NH₂/NH-terminated a-Si₃N₄ (4.3 NH₂ nm⁻², 4.3 NH nm⁻²), etch step (*N)2SiF2 + HF(g) + H2O(g) → (*N)SiF3 + *NH + H2O(g) (HF breaking the Si-N back bond, with H2O as the proton's relay; once the site has reacted with 1 HF), fourfold-coordinated Si, initially 1.59/1.61 Å from its F neighbors and 1.73/1.75 Å from its N neighbors, 1.73 Å bond dissociates, 1.16 nm² simulation cell; HSE06-D3(BJ)//r2SCAN+rVV10 (remark: r2SCAN+rVV10 missed its lab check on barriers; a proton is already shared or passed in the adsorbed state; its edge-sharing tetrahedra may be unusually reactive; one patch of a glass that a learned potential made; one site of one small amorphous model; the surface is metastable, as it has a lower form); activation barrier (from the adsorbed state) 1.58 eV
amorphous Al2O3 with 7.2 OH per nm², reaction O-H* + InMe3 → O-InMe2* + CH4 (first ligand exchange), 1.11 nm² cell; HSE06-D3(BJ)//r2SCAN+rVV10 (remark: r2SCAN+rVV10 missed its lab check on barriers; one patch of a glass that a learned potential made); activation barrier (from the adsorbed state) 0.61 eV; transition-state energy (relative to the separated reactants) -0.68 eV; reverse barrier (from the adsorbed products) 1.88 eV
(2×1) dimer reconstruction of silicon (100) bearing one chemisorbed hydrogen atom on each dimer atom, reaction Si-H* + AlMe3 → Si-Me* + AlHMe2 (ligand's swap with surface hydrogen), 1.18 nm² supercell; RPBE//r2SCAN+rVV10 (remark: not checked against measurements); activation barrier (from the adsorbed state) 1.17 eV; transition-state energy (relative to the separated reactants) 1.40 eV; reverse barrier (from the adsorbed products) 0.85 eV; overall barrier (largest rise from any state to a later one, desorption included) 1.40 eV
(2×1) Ge(100) with I on every dimer atom, one each, etch step Cl2(g) → Cl (on a further I) + Cl (on the site's own Ge), with none of the surface's bonds parted, and I-I formed (the first reaction of Cl2 near the Ge-Ge dimer bond of (*Ge)2(*GeI)GeI), 1.28 nm² surface cell; HSE06-D3(BJ)//r2SCAN+rVV10 (remark: r2SCAN+rVV10 missed its lab check on barriers; a lower path may exist; another bond may react more easily); activation barrier (from the adsorbed state) 1.19 eV; transition-state energy (relative to the separated reactants) 0.93 eV; reverse barrier 0.57 eV; overall barrier (largest rise from any state to a later one) 1.19 eV
adsorbate-free Nb(110), reaction H2O → OH* + H* (dissociative adsorption), 1.23 nm² surface cell; RPBE//r2SCAN+rVV10 (remark: r2SCAN+rVV10 missed its lab check on barriers); activation barrier (from the adsorbed state) 0.26 eV; transition-state energy (relative to the separated reactants) 0.04 eV; reverse barrier 2.30 eV
GaN(0001), with NH2 on three in four of the top Ga atoms and NH3 on the rest, etch step *Ga + *NH2 + HBr(g) → *Ga-Br + NH3(g) (HBr turning NH2 into NH3), 1.05 nm² cell; RPBE//r2SCAN+rVV10 (remark: not checked against measurements; a higher saddle may lie on the way; the polar slab has an unscreened field; the saddle covers only a later part of the step; the saddle may be that of another motion); activation barrier (from the start of the path) 1.09 eV; transition-state energy (relative to the separated reactants) 0.54 eV
3C-SiC(001) 2×1 covered by H, reaction SiH2Cl2(g) + H* → SiH2Cl* + HCl(g) (exchange with a surface group; the two bonds swap partners) at a surface Si atom, 1.52 nm² surface cell; ωB97M-V//r2SCAN+rVV10 (remark: not checked against measurements); activation barrier (from the adsorbed state) 2.90 eV; transition-state energy (relative to the separated reactants) 2.51 eV; reverse barrier (from the adsorbed products) 1.75 eV; overall barrier (largest rise from any state to a later one, desorption included) 2.90 eV
clean InP (111)A substrate with the (2×2) surface structure, reaction Ga(CH3)3(g) → Ga(CH3)2* + CH3* (dissociative adsorption; Ga(CH3)2 goes to the P atom and CH3 to the In atom) at two bonded surface atoms (bare In and bare P), 1.80 nm² surface cell; HSE06-D3(BJ)//r2SCAN+rVV10 (remark: r2SCAN+rVV10 missed its lab check on barriers); activation barrier (from the adsorbed state) 0.16 eV; transition-state energy (relative to the separated reactants) -0.78 eV; reverse barrier 0.75 eV; overall barrier (largest rise from any state to a later one) 0.16 eV
α-cristobalite SiO₂(101) with a single-silanol surface concentration of 4.9 × 10¹⁴ cm⁻², reaction O-GaCl2* + H2O → O-GaCl(OH)* + HCl (co-reactant's ligand exchange; following O-H* + GaCl3 → O-GaCl2* + HCl; the grafted Ga is bonded to one O and one OH of the surface), 1.63 nm² supercell; rev-vdW-DF2//r2SCAN+rVV10 (remark: r2SCAN+rVV10 missed its lab check on barriers; a higher saddle may lie on the way); activation barrier (from the adsorbed state) 1.33 eV; transition-state energy (relative to the separated reactants) 0.43 eV; reverse barrier (from the adsorbed products) 0.18 eV; overall barrier (largest rise from any state to a later one, desorption included) 1.33 eV
glassy SiO_x at x = 1.75 (Si₄₀O₇₀ structural model), reaction Si-Si + H2 → Si-H + H-Si of one molecule with one Si-Si bond, at the bond with the lowest-energy activated complex found; PBE0-D3(BJ) on r2SCAN+rVV10 geometries (remark: barely checked against measurements; the glass is a bond-switching model; probably about 0.2 eV too low, to judge by coupled cluster on molecules); activation barrier (from the molecule's lowest state beside the bond) 2.42 eV
organosilicate glass (SiCOH) with one methyl group to each Si (modelled as Si22C22O33H66), reaction Si-O + H2S → Si-SH + H-O of one molecule with one Si-O bond, at the bond with the lowest transition state found; PBE0-D3(BJ) on r2SCAN+rVV10 geometries (remark: barely checked against measurements; the glass is a bond-switching model; probably about 0.2 eV too low, to judge by coupled cluster on molecules); activation barrier (from the molecule's lowest state beside the bond) 1.74 eV
clean (111) surface of platinum, etch step CF4(g) → CF3 (on 1 Pt) + F (on 1 Pt) (CF4 breaking its C-F bond), 1.07 nm² surface cell; rev-vdW-DF2//r2SCAN+rVV10 (remark: not checked against measurements; its electronic state is in doubt); activation barrier (from the adsorbed state) 2.52 eV; transition-state energy (relative to the separated reactants) 2.37 eV; reverse barrier 2.00 eV; overall barrier (largest rise from any state to a later one) 2.52 eV
clean InAs(001)-β2(2×4), reaction Si2H6(g) → SiH3* + SiH3* (dissociative adsorption; SiH3 goes to the In atom and SiH3 to the As atom) at a threefold atom at the trench's edge and the dimer atom that it bears (bare In and bare As), 2.96 nm² cell; r2SCAN+rVV10 (remark: this method missed its lab check on barriers); activation barrier (from the adsorbed state) 1.52 eV; transition-state energy (relative to the separated reactants) 0.95 eV; overall barrier (largest rise from any state to a later one) 1.52 eV
Ge(001)-(2×1) with no spectator adsorbates around the reaction site, reaction H* + H* → H2(g) (recombinative desorption) at facing atoms of two dimer rows (Ge-H and Sn-H), 2.56 nm² surface cell; r2SCAN+rVV10 (remark: this method missed its lab check on barriers); activation barrier 1.50 eV; reverse barrier (from the adsorbed products) 1.02 eV
hydroxylated bixbyite In2O3(111), with 3.4 bridging OH per nm², reaction O-In(acac)2* + H2O → O-In(OH)(acac)* + Hacac (co-reactant's ligand exchange; following O-H* + In(acac)3 → O-In(acac)2* + Hacac; the grafted In is bonded to one O and one OH of the surface), 1.78 nm² cell; HSE06-D3(BJ)//r2SCAN+rVV10 (remark: r2SCAN+rVV10 missed its lab check on barriers; a higher saddle may lie on the way; a lower path may exist; the barrier may be largely the molecule's release from another site); activation barrier (from the adsorbed state) 1.38 eV; transition-state energy (relative to the separated reactants) 0.18 eV; reverse barrier (from the adsorbed products) 0.35 eV; overall barrier (largest rise from any state to a later one, desorption included) 2.48 eV
clean AlN(000-1)-2×2 with Al adatoms, reaction NH2N(CH3)2(g) → NH2* + N(CH3)2* (dissociative adsorption; NH2 goes to the N rest atom and N(CH3)2 to the Al adatom) at an adatom and the nearest rest atom (bare Al and bare N), 1.00 nm² cell; r2SCAN+rVV10 (remark: this method missed its lab check on barriers); activation barrier (from the adsorbed state) 1.49 eV; transition-state energy (relative to the separated reactants) -1.01 eV
hydroxylated monoclinic ZrO₂ (-111) with a bridging OH density of 4.5 nm⁻², reaction O-Zr(OtBu)3* + H2O → O-Zr(OH)(OtBu)2* + tBuOH (co-reactant's ligand exchange; following O-H* + Zr(OtBu)4 → O-Zr(OtBu)3* + tBuOH; the grafted Zr is bonded to two O of the surface), 1.33 nm² supercell; r2SCAN+rVV10 (remark: this method missed its lab check on barriers; a higher saddle may lie on the way; the barrier may be largely the molecule's release from another site); activation barrier (from the adsorbed state) 1.05 eV; transition-state energy (relative to the separated reactants) -0.21 eV; reverse barrier (from the adsorbed products) 0.52 eV; overall barrier (largest rise from any state to a later one, desorption included) 1.12 eV
otherwise adsorbate-free Si(001)(2×1) whose topmost atomic layer is Ge, reaction SiHCl* → SiCl* + H* (decomposition of an adsorbed fragment; the group's H moves to a surface Ge atom that is two bonds from its site) bridging the two atoms of one dimer (Ge and Ge), 2.36 nm² supercell; RPBE//r2SCAN+rVV10 (remark: r2SCAN+rVV10 missed its lab check on barriers); activation barrier 1.04 eV; reverse barrier 0.70 eV
otherwise clean GaSb(110), reaction Ga(CH3)2* → GaCH3* + CH3* (decomposition of an adsorbed fragment; the group's CH3 moves to a surface Ga atom that is three or more bonds from its site, and its Ga atom bonds to a surface Sb atom that is two bonds from its site) at two bonded surface atoms (Ga-CH3 and Sb-Ga(CH3)2), 1.58 nm² cell; HSE06-D3(BJ)//r2SCAN+rVV10 (remark: r2SCAN+rVV10 missed its lab check on barriers; a lower path may exist); activation barrier (from the start of the path) 1.00 eV; reverse barrier 0.32 eV
amorphous phase of GeSe₂, reaction Ge-Se + H2O → Ge-OH + H-Se of one molecule with one Ge-Se bond, at the bond with the lowest-energy activated complex found; PBE0-D3(BJ) on r2SCAN+rVV10 geometries (remark: barely checked against measurements; a learned potential made the glass; probably about 0.2 eV too low, to judge by coupled cluster on molecules); activation barrier (from the molecule's lowest state beside the bond) 0.80 eV
(-111) surface of HfF₄, ligand transfer F* + Si(CH3)4 → CH3* + SiF(CH3)3, which hands CH3 to a top Hf atom (originally bonded to 6 F), 1.78 nm² surface cell; rev-vdW-DF2//r2SCAN+rVV10 (remark: r2SCAN+rVV10 missed its lab check on barriers); activation barrier (from the adsorbed state) 1.41 eV; transition-state energy (relative to the separated reactants) 1.12 eV; reverse barrier (from the adsorbed products) 0.78 eV; overall barrier (largest rise from any state to a later one, desorption included) 1.41 eV
amorphous phase of ZnSnO₃, reaction Zn-O + H2O → Zn-OH + H-O of one molecule with one Zn-O bond, attack at Zn in 5-fold O coordination, breaking a typical 2.06 Å bond to O, which has 2 Sn and 2 Zn nearest neighbors and bond angles of 104°, 109° and 110° with that bond; r2SCAN+rVV10 (remark: barely checked against measurements; a learned potential made the glass; other bonds change too; probably about 0.2 eV too low, to judge by coupled cluster on molecules; the search is unsure in glasses with a metal; the highest of 2 saddles; the H passes by way of another atom; a higher saddle may lie on the way); activation barrier (from the molecule's lowest state beside the bond) 0.34 eV
m-HfO₂(001), clean surface, etch step SOCl2(g) → Cl (on 2 Hf) + SOCl (on 2 Hf and 1 O), with the surface's Hf-O parted (SOCl2 breaking its S-Cl bond), 1.06 nm² surface cell; r2SCAN+rVV10 (remark: not checked against measurements; no saddle was found; the barrier from the intact adsorbed state is unknown; the surface is metastable, as it has a lower form); activation barrier (from the start of the path) 0.00 eV
amorphous As2Se3, reaction As-Se + HCl → As-Cl + H-Se of one molecule with one As-Se bond, at the bond with the lowest transition state found; rev-vdW-DF2 on r2SCAN+rVV10 geometries (remark: barely checked against measurements; a learned potential made the glass; probably about 0.2 eV too low, to judge by coupled cluster on molecules; the attacked bond doesn't fully break); activation barrier (from the molecule's lowest state beside the bond) 0.54 eV